DFT results

We ran LC-ωPBE-D3(BJ)/SMD//B3LYP-D4 on aqueous Ge-O scission with HF₂⁻ as the etching species (Ge(OH)₃-OGe(OH)₃ cluster for GeO₂) (3 further explicit waters, etchant at 1 mol/L, associative path) (remark: this method missed its lab check) and found that its ΔG‡(25 °C, largest rise from reactants or any earlier minimum) is 27.3 kJ mol⁻¹ and its log10 of the Eyring rate constant per bond (s⁻¹) at 25 °C and 1 M etchant is 8.0.
We ran r2SCAN-D4/SMD//B3LYP-D4 on the aqueous oxidation of the Ge-Si bond of GeH2(SiH3)-SiH3 (a cluster model of SiGe) by peracetic acid with HF (3 further explicit waters, etchant at 1 mol/L, its parts already together, one-step oxidation) (remark: this method missed its lab check; ωB97M-V's barriers for Ge and SiGe are far above those from measured etch rates) and found that its ΔG‡(25 °C, largest rise from reactants or any earlier minimum) is 71.1 kJ mol⁻¹ and its log10 k (Eyring, per bond, k in s⁻¹, 25 °C, 1 M preassociated etchant) is 0.3.
We ran ωB97M-V/C-PCM//B3LYP-D4 on Si nitride Si-N scission by H₃PO₄ (Si(NHSiH₃)(OH)₂-NHSiH₃ cluster, aqueous phase) (3 further explicit waters, etchant at 1 mol/L, associative path) (remark: this method missed its lab check; ωB97M-V's Si-N barriers are far below those from measured etch rates) and found that its ΔG‡(25 °C, largest rise from reactants or any earlier minimum) is 41.9 kJ mol⁻¹ and its log10 of the Eyring rate constant per bond (s⁻¹) at 25 °C and 1 M etchant is 5.5.
We ran ωB97M-V/C-PCM//B3LYP-D4 on the aqueous cleavage of the Si-B bond of Si(OH)3-BH3⁻ (a cluster model of boron-doped silicon) by OH⁻ (3 further explicit waters, etchant at 1 mol/L, an alternative to the lowest path found, dissociative path) (remark: this method missed its lab check; continuum solvation is poor at so high a charge) and found that its ΔG‡(25 °C, largest rise from reactants or any earlier minimum) is 163.1 kJ mol⁻¹.